[r2SCAN+rVV10 with HSE06 band edges] Fm-3m GeTe(100) on Pa-3 PtAs2(100): conduction-band offset (GeTe minus PtAs₂) = 0.417 eV